DFT results

BiCaMnO₅ in P2₁/c by r2SCAN+U shifted to the HSE06 gap => refractive index n (λ → ∞) 2.09, high-frequency dielectric constant ε∞ 4.37, real part of the complex refractive index at 589 nm 2.20, long-wavelength birefringence 0.126, Δn(589 nm) 0.188, threshold energy for direct absorption of 1 per micrometer 2.74 eV
Br₄CsHgLi in P2₁/m by r2SCAN+rVV10 shifted to the HSE06 gap => refractive index n (λ → ∞) 1.88, high-frequency dielectric constant ε∞ 3.52, real part of the complex refractive index at 589 nm 1.94, long-wavelength birefringence 0.148, Δn(589 nm) 0.172, constringence 17